Calculations on an ordered monolayer of the thiol C10H5F17S (R-SH → RS* + ½ H2, R = 1H,1H,2H,2H-perfluorodecyl) on bare tetragonal W2N(001), of the β-Mo2N type (2.73 molecules per nm², 1 per cell) with rev-vdW-DF2 (remark: not checked against measurements) yield a work function of the uncoated surface of 4.25 eV. Calculations on an ordered monolayer of the carboxylic acid C13H10O2 (R-COOH → RCOO* + ½ H2, R = biphenyl-4-yl) on unmodified copper (100) (3.94 × 10¹⁴ molecules/cm², 2 per cell) with optB88-vdW on rev-vdW-DF2 geometries (remark: not checked against measurements; noisy by about 0.05 eV) yield a work function of the uncoated surface of 4.87 eV.